{"formula": "triclinic C28H34CdN6O10", "sg": "No. 2", "xc": "r2SCAN+rVV10 shifted to the HSE06 gap", "direct absorption edge (α = 1 μm⁻¹) [eV]": 4.47, "calculated absorption onset relative to the band gap [eV]": 0.01, "direct absorption edge (α = 10 μm⁻¹) [eV]": 4.55, "direct absorption coefficient at 589 nm [per μm]": 0.00, "ideal solar cell efficiency for a 0.5 μm thick absorber with direct absorption only [%]": 0.0}
{"formula": "tetragonal BaInPRu", "sg": "No. 129", "xc": "r2SCAN+rVV10", "volume-normalized absorption cross section of a small nanosphere in water (400–700 nm) [μm²/μm³]": 26, "volume-normalized absorption cross section of a small nanosphere in water (700–1350 nm) [μm²/μm³]": 6.7}
{"formula": "triclinic C14H14N2O4Zn", "sg": "No. 2", "xc": "r2SCAN+rVV10", "effective mass of holes at 21° to the c-axis [mₑ]": 10, "hole effective mass at 16° from the normal to the ac plane [mₑ]": 20, "hole effective mass m_h* at 25° from the (100) normal [mₑ]": 38}
{"formula": "IrAgZn2", "sg": "P4/mmm", "case": "193Ir Mössbauer spectrum", "xc": "r²SCAN", "Ir Mössbauer isomer shift with respect to iridium metal [mm/s]": -1.07}
{"formula": "trigonal F6SnVZn", "sg": "No. 163", "xc": "r2SCAN+U", "single-crystal elastic constant C11 [GPa]": 114, "single-crystal elastic constant C12 [GPa]": 71.9, "single-crystal elastic constant C13 [GPa]": 62.9, "single-crystal elastic constant C33 [GPa]": 73.3, "single-crystal elastic constant C44 [GPa]": 30.2, "single-crystal elastic constant C15 [GPa]": 8.0}
{"formula": "monoclinic Cl6Tl3U", "sg": "No. 14", "xc": "r2SCAN+U", "⟨q_Bader⟩(Tl) [e]": 0.77, "⟨q_Bader⟩(U) [e]": 2.13, "⟨q_Bader⟩(Cl) [e]": -0.74}
{"formula": "monoclinic BaGeI8Sr2", "sg": "No. 10", "xc": "r2SCAN+rVV10", "V/N [A^3/atom]": 44.8}
{"formula": "Nb2Ag", "sg": "Fmmm", "xc": "r²SCAN", "modulus of elasticity in shear [GPa]": 53.6, "elastic modulus (E) [GPa]": 143, "Poisson's ratio": 0.34, "density [g/cm³]": 9.22, "modulus of hydrostatic compression [GPa]": 148, "elastic anisotropy index Aᵁ": 0.45}
{"formula": "Y3Pd5Al", "sg": "Imma", "xc": "r²SCAN", "PDOS(E_F) of yttrium 4d orbitals per eV per atom of Y": 0.77, "PDOS(E_F) of palladium 4d orbitals per eV per atom of Pd": 0.15, "PDOS(E_F) of aluminum 3p orbitals per eV per atom of Al": 0.59}
{"formula": "orthorhombic Ca2NiRhZn", "sg": "No. 44", "xc": "r²SCAN", "ε_1 at 633 nm": -2.0, "imaginary relative permittivity (2nk) at 633 nm": 14}
{"formula": "tetragonal AgAs5Ba8", "sg": "No. 82", "xc": "r2SCAN+rVV10", "hole eff. mass (ab plane) [mₑ]": 3.1, "hole effective mass along the c axis [mₑ]": 1.8}
{"formula": "PbZrO3", "sg": "P4mm", "xc": "r²SCAN", "dE_g/dP [meV/GPa]": 5.8, "calculated volumetric deformation potential of the energy gap [eV]": -0.75, "calculated logarithmic volume derivative of the minimum direct bandgap [eV]": 1.13, "modulus of hydrostatic compression [GPa]": 129, "experiment": "PbZrO3 (orthorhombic (I), Pbam): bulk modulus 154 GPa (Birch-Murnaghan fit with K' fixed at 4, high-pressure X-ray diffraction)"}